Compound	Space group	Case	Method	Remark	Result
Zn2Au2YMg	No. 164	-	DFT-HSE06	-	calculated E_gap 0.0 eV
Cs2PbF6	P-3m1	neutral Cs vacancy, 27-atom cell, from the pure elements	optPBE-vdW	doubtful: it includes the strain energy of another functional's geometry	energy of formation 7.8 eV